r²SCAN gives Fe₅Pt₆Al(132) (space group Cmmm, #65) a surface energy γ of 1.74 J m⁻².

r²SCAN gives ordered Mg₀.₂₅Cd₀.₅Zn₀.₂₅Se (space group I-4, #82) a computed energy band gap of 1.72 eV.

r2SCAN+U gives the (10-11) surface of 9R-BaMnO3 (space group R-3m) an energy of adsorption Ead of H bound to an anion of -1.27 eV.

PBEsol gives Pd₂MnAl (space group I4/mmm, #139) a B0 of 166 GPa.

r²SCAN predicts that a C interstitial defect (Cᵢ) in Ni₄B₃ (space group Pnma, #62) has a binding energy of an extra carbon atom to the host lattice of -2.86 eV, a ΔV on adding one C atom of 8.9 Å^3 and a change in the cell's net magnetic moment due to a single carbon interstitial of 0.00 μB.

r²SCAN predicts that Sc2GeSe (space group I41/amd) (elements: metals) (remark: another defect is cheaper) has a minimum swap energy ΔE_swap over pairs of unlike atoms of 7.91 eV.

r²SCAN gives Mg3Rh3Bi (space group R-3m) a formation enthalpy of -0.42 eV per atom.

HSE06+D3 predicts that InAl₂P₃ (space group Cc, #9) has a cell volume per atom of 21.3 Å³ per atom.

a hydrogen-like model (on r2SCAN+rVV10's band mass) predicts that a H interstitial defect (Hᵢ) in ordered Cd₀.₅Zn₀.₅SnSb₂ (space group I-4, #82) (remark: a hydrogen-like estimate) has a depth of the deepest CTL from the closest band edge of 0.00 eV and a donor energy level below the bottom of the conduction band of 0.00 eV.

r²SCAN predicts that MgGa₂SnAs₄(102) (space group I-42m, #121) (remark: on (102), next to As and Ga) has a r2SCAN activation energy for dissociation of adsorbed H₂ of 0.58 eV, a r2SCAN E_act for surface dissociation of H₂ (gas-phase initial state) of 0.492 eV, a final-state energy for H₂ dissociation onto adjacent sites (r2SCAN) of -0.31 eV and a r2SCAN saddle-point energy for H₂ dissociation of 0.49 eV.

r²SCAN gives the (11-21) surface of Er3Rh2In3 (space group P-62m) a surface energy γ of 1.12 J m⁻².

r²SCAN gives strontium metaborate (space group Pbcn, #60) a B0 of 76 GPa.